Calculations on an O atom (neighbours Ga at 1.81 Å (which has 3 O), Zn at 1.89 Å (4 O), Zn at 1.97 Å (5 O); 2.59 Å from the defect) at an O vacancy (charge +1; the missing O was bonded to 1 In, 1 Ga and 1 Zn; nearest metals Ga at 1.9 Å, In at 2.1 Å, Zn at 2.7 Å, Zn at 2.8 Å and Zn at 3.4 Å) in low-density amorphous InGaZnO₄ (5.53 g/cm³) with HSE06 on r2SCAN geometries (remark: a learned potential made the glass; it may ionize in a larger cell; this form is never the stable one in HSE06) yield a local s spin magnetization inside the PAW sphere of 0.008 electrons and a spin-up minus spin-down p occupancy of the atom's PAW sphere of 0.049 electrons.
With DFT-r2SCAN, we obtain for a Ga atom (neighbours O at 1.78, 1.80, 1.91 and 1.93 Å; nearest metal Ga at 2.95 Å; 4.72 Å from the defect) at an O vacancy (charge +1; the missing O was bonded to 1 In and 2 Ga; nearest metals Ga at 1.7 Å, In at 2.1 Å, Ga at 2.6 Å, Ga at 2.6 Å and Ga at 3.4 Å) in amorphous In-Ga-Zn oxide (In:Ga:Zn = 2:3:1) (remark: a learned potential made the glass; this form is never the stable one in HSE06) a local s spin magnetization inside the PAW sphere of 0.004 electrons, a spin-up minus spin-down p occupancy of the atom's PAW sphere of 0.004 electrons and a d-orbital spin population in the atom's PAW sphere of 0.001 electrons.
Calculations on an In atom (neighbours O at 2.02, 2.06, 2.08, 2.12 and 2.65 Å; nearest metal Zn at 2.88 Å; 4.08 Å from the defect) at an O vacancy (charge +1; the missing O was bonded to 3 In and 1 Zn; nearest metals Zn at 1.9 Å, In at 2.1 Å, In at 2.6 Å, In at 2.6 Å and In at 3.2 Å) in amorphous In-Ga-Zn oxide (In:Ga:Zn = 2:1:3) with DFT-r2SCAN (remark: a learned potential made the glass; it may ionize in a larger cell; this form is never the stable one in HSE06) yield a local s spin magnetization inside the PAW sphere of 0.001 electrons, a spin-up minus spin-down p occupancy of the atom's PAW sphere of 0.001 electrons and a d-orbital spin population in the atom's PAW sphere of 0.000 electrons.
Calculations on a Zn atom (neighbours O at 1.91, 1.97 and 1.99 Å; H at 1.79 Å; nearest metal In at 2.94 Å; 1.79 Å from the defect) at an O vacancy holding two H (charge +1; as two H on metals; the missing O was bonded to 3 In and 1 Zn; nearest metals In at 2.0 Å, Zn at 2.1 Å, In at 2.3 Å, In at 2.5 Å and Zn at 3.6 Å) in amorphous indium gallium zinc oxide with an atomic ratio of In:Ga:Zn = 2:1:2 with HSE06 on r2SCAN geometries (remark: a learned potential made the glass; the structure isn't a minimum in HSE06; this form is never the stable one in HSE06) yield a local s spin magnetization inside the PAW sphere of 0.001 electrons, a spin-up minus spin-down p occupancy of the atom's PAW sphere of 0.005 electrons and a d-orbital spin population in the atom's PAW sphere of 0.005 electrons.